First-principles data

amorphous SiO2 surface with 1.4 free OH/nm², etch step (*O)2Si(OH)2 + H2O(g) → (*O)Si(OH)3 + *OH (H2O breaking the Si-O back bond; once the site has reacted with 1 H2O), at the Si that starts bonded to O at 1.61, O at 1.62, O at 1.63 and O at 1.63 Å, whose 1.63 Å bond breaks, 1.45 nm² cell
functional: HSE06-D3(BJ)//r²SCAN+rVV10 with a ωB97M-V cluster correction
remark: not checked against measurements; one patch of a glass that a learned potential made; one site of one small amorphous model; the surface is metastable, as it has a lower form
energy change on adsorption of the intact reactant (negative if bound): -0.59 eV
energy change on forming the product from the separated reactants: -0.19 eV

TiN(100) surface, no adsorbates or surface termination groups, reaction AlEt3 → AlEt2* + Et* (dissociative adsorption), 1.16 nm² cell
functional: rev-vdW-DF2//r²SCAN+rVV10
remark: not checked against measurements
energy of adsorption before reaction, with negative values for bound states: -1.90 eV
E(product) − E(separated reactants): -0.68 eV
energy of the product at the best site found, relative to the separated reactants: -0.99 eV

bare GaAs(111)A-(2×2), reaction Al(CH3)3(g) → Al(CH3)2* + CH3* (dissociative adsorption; Al(CH3)2 goes to the As atom and CH3 to the Ga atom) at two bonded surface atoms (bare Ga and bare As), 1.66 nm² cell
functional: HSE06-D3(BJ)//r²SCAN+rVV10
remark: not checked against measurements
energy of adsorption before reaction, with negative values for bound states: -1.04 eV
E(product) − E(separated reactants): -1.56 eV

clean AlSb (110) facet, reaction AsH2C(CH3)3(g) → AsHC(CH3)3* + H* (dissociative adsorption; AsHC(CH3)3 goes to the Al atom and H to the Sb atom) at two bonded surface atoms (bare Al and bare Sb), 1.61 nm² cell
functional: HSE06-D3(BJ)//r²SCAN+rVV10
remark: not checked against measurements
energy of adsorption before reaction, with negative values for bound states: -1.42 eV
E(product) − E(separated reactants): -0.83 eV

4H-SiC(000-1), with one H on each top C atom, etch step (*Si)3CH + HF(g) → (*Si)3CF + H2(g) (HF replacing H), 0.98 nm² cell
functional: HSE06-D3(BJ)//r²SCAN+rVV10 with a CCSD(T) cluster correction
remark: not checked against measurements; on the hexagonally stacked one of this polytype's two terraces
energy change on adsorption of the intact reactant (negative if bound): -0.17 eV
ΔE (separated reactants → separated products): 1.57 eV
adsorbed product complex energy with respect to the isolated reactants: 1.50 eV
energy required to desorb the volatile reaction product: 0.07 eV

β-Si3N4(0001) with respective NH2 and NH surface densities of 6.0 and 6.0 nm⁻², reaction N-H* + BF3 → N-BF2* + HF (first ligand exchange), 1.50 nm² cell
functional: r²SCAN+rVV10
remark: not checked against measurements
energy change on reactant adsorption (adsorbed minus separated): -1.48 eV
ΔE_rxn (separated reactants → separated products): 0.04 eV
reaction energy ΔE from non-interacting reactants to adsorbed products, desorption not included: -0.28 eV
ΔE for desorption of the volatile product: 0.32 eV

clean Ge(001)-(2×1) surface, reaction Sb(CH3)3(g) → Sb(CH3)2* + CH3* (dissociative adsorption; the two halves go to facing atoms of two dimer rows) at whichever two nearby dimer atoms give the lowest path (bare Ge and bare Ge), 2.56 nm² cell
functional: r²SCAN+rVV10
remark: not checked against measurements
energy of adsorption before reaction, with negative values for bound states: -1.50 eV
E(product) − E(separated reactants): -1.79 eV
energy of the product at the best site found, relative to the separated reactants: -2.33 eV

GaP(110) at zero adsorbate coverage, etch step SOCl2(g) → Cl (on 1 Ga) + SOCl (on 1 P) (SOCl2 breaking its S-Cl bond), 1.25 nm² cell
functional: RPBE//r²SCAN+rVV10
remark: not checked against measurements
energy of adsorption before the reaction step (negative if bound): 0.19 eV
energy of the product relative to the separated reactants: -0.66 eV